GeNb2O5 (P-1) by r²SCAN => computed direct gap E_g^dir 0.55 eV
Y2Be2ZrO7 (P-421m) by HSE06 => computed direct gap E_g^dir 5.88 eV, bandgap calculated with spin–orbit coupling (SOC) 5.69 eV
hexagonal molybdenum disilicide by HSE06 => computed direct gap E_g^dir 1.11 eV
ordered Hg0.5Zn0.5As2 (P41) by HSE06 => computed direct gap E_g^dir 1.10 eV
I2O5 (P21/c) by r²SCANh => computed direct gap E_g^dir 4.06 eV, bandgap calculated with spin–orbit coupling (SOC) 3.92 eV, density 5.09 g/cm³, energy relative to the most stable decomposition products -51 meV per atom; vs experimental value: density = 4.98 g/cm³ (298 K)
Ba3La2Sb4 (P21/c) by r²SCAN+rVV10 => computed direct gap E_g^dir 0.60 eV
SrLaFeMoO6 (P21) by r²SCAN+U => computed direct gap E_g^dir 1.19 eV
Co2HfSnO6 (Pmn21) by r²SCAN+U+rVV10 => computed direct gap E_g^dir 1.92 eV
Sc2MoO5 (C2/m) by HSE06 => computed direct gap E_g^dir 1.32 eV, density 4.84 g/cm³
MgV2O5 (Cmcm) by HSE06 => computed direct gap E_g^dir 3.86 eV
Mg2CoO4 (Fd-3m) by HSE06 => computed direct gap E_g^dir 2.58 eV
CsLaSn4S10 (P-1) by HSE06 => computed direct gap E_g^dir 2.30 eV
CaZnHf2N4 (P2/m) by r²SCAN => computed direct gap E_g^dir 1.62 eV
HgSe2S4 (C2) by r²SCAN => computed direct gap E_g^dir 1.75 eV
Cu2WS7 (P21) by r²SCAN+D4 => computed direct gap E_g^dir 2.06 eV
SrCO3 (P63/mmc) by HSE06 => computed direct gap E_g^dir 5.04 eV, bandgap calculated with spin–orbit coupling (SOC) 5.04 eV
Zn2MnO3 (Cm) by r²SCAN+U => computed direct gap E_g^dir 0.79 eV
BaGa2GeTe5 (I-4) by r²SCAN => computed direct gap E_g^dir 1.19 eV
K3P11 (Pbcn) by HSE06 => computed direct gap E_g^dir 2.64 eV
Na4Mn3SiO7 (P3) by r²SCAN+U => computed direct gap E_g^dir 1.10 eV
Sr2ZnI6 (Pc) by r²SCAN => computed direct gap E_g^dir 2.38 eV
Nb2O5 (niobium(V) oxide) (Pbam), spin polarisation off by r²SCAN => computed direct gap E_g^dir 2.12 eV; vs experimental value: Nb2O5 (orthorhombic, Pbam): band gap = 3.5 eV
NbSbO4 (Pna21) by HSE06 => computed direct gap E_g^dir 3.87 eV, density 5.61 g/cm³, energy relative to the most stable decomposition products -15 meV per atom; vs experimental value: band gap = 3.1 eV (powder), density = 5.728 g/cm³ (stibiocolumbite, calculated from X-ray cell)
K2ZnSn (Cmcm) by HSE06 => computed direct gap E_g^dir 0.95 eV, bandgap calculated with spin–orbit coupling (SOC) 0.60 eV